DFT results

Mg2SeI2 [P-3m1] | rVV10 | elastic constant C13 10.88 GPa | elastic constant C33 38.57 GPa | elastic constant C44 7.96 GPa | Poisson's ratio (Hill average) 0.272
NbCrP [P-62m] | PBEsol | elastic constant C13 212.2 GPa | elastic constant C33 301.5 GPa | elastic constant C44 160.2 GPa | largest spin moment on one atom 0.131 μB | Poisson's ratio (Hill average) 0.304 | longitudinal speed of sound in a polycrystal 7.345 km/s
RuIr2Co2 [R-3m] | PBEsol | elastic constant C13 137.5 GPa | elastic constant C33 576.5 GPa | elastic constant C44 159.6 GPa | largest spin moment on one atom 1.280 μB | Poisson's ratio (Hill average) 0.246 | longitudinal speed of sound in a polycrystal 5.861 km/s
Ru2CoAl2 [I4/mmm] | LDA | elastic constant C13 161.8 GPa | elastic constant C33 278.3 GPa | elastic constant C44 166.4 GPa | largest spin moment on one atom 1.746 μB | magnetocrystalline anisotropy (positive for an easy axis) 0.017 meV/atom | magnetocrystalline anisotropy per volume (positive for an easy axis) 0.220 MJ/m³
CoPt8 [I4/mmm] | PBEsol | elastic constant C13 235.2 GPa | elastic constant C33 368.0 GPa | elastic constant C44 117.9 GPa | largest spin moment on one atom 2.117 μB | Poisson's ratio (Hill average) 0.348 | longitudinal speed of sound in a polycrystal 4.452 km/s
YbHg2 [P6/mmm] | PBEsol | elastic constant C13 26.47 GPa | elastic constant C33 74.77 GPa | elastic constant C44 16.77 GPa | Poisson's ratio (Hill average) 0.314 | longitudinal speed of sound in a polycrystal 2.589 km/s | transverse speed of sound in a polycrystal 1.349 km/s
Co2AlSi [P4/mmm] | PBEsol | elastic constant C13 170.5 GPa | elastic constant C33 257.0 GPa | elastic constant C44 134.6 GPa | Poisson's ratio (Hill average) 0.283 | longitudinal speed of sound in a polycrystal 7.313 km/s | transverse speed of sound in a polycrystal 4.024 km/s
TiAg2 [P6/mmm] | PBEsol | elastic constant C13 55.22 GPa | elastic constant C33 283.3 GPa | elastic constant C44 21.95 GPa | Poisson's ratio (Hill average) 0.352 | longitudinal speed of sound in a polycrystal 4.611 km/s | transverse speed of sound in a polycrystal 2.205 km/s
La2AsTe [P4/mmm] | PBEsol | elastic constant C13 16.03 GPa | elastic constant C33 173.7 GPa | elastic constant C44 19.87 GPa | Poisson's ratio (Hill average) 0.274 | longitudinal speed of sound in a polycrystal 4.214 km/s | transverse speed of sound in a polycrystal 2.353 km/s
Fe2CoNi4 [I4/mmm] | PBEsol | elastic constant C13 171.2 GPa | elastic constant C33 301.1 GPa | elastic constant C44 137.6 GPa | Poisson's ratio (Hill average) 0.300 | longitudinal speed of sound in a polycrystal 6.087 km/s | transverse speed of sound in a polycrystal 3.255 km/s
YScSe2 [R3m] | PBEsol | elastic constant C13 67.51 GPa | elastic constant C33 146.2 GPa | elastic constant C44 69.68 GPa | Poisson's ratio (Hill average) 0.260 | longitudinal speed of sound in a polycrystal 5.230 km/s | transverse speed of sound in a polycrystal 2.979 km/s
Ba2CaRuO6 [I4/m] | PBEsol (remark: not the ground state) | elastic constant C13 76.10 GPa | elastic constant C33 216.2 GPa | elastic constant C44 20.09 GPa | largest spin moment on one atom 1.005 μB | Poisson's ratio (Hill average) 0.349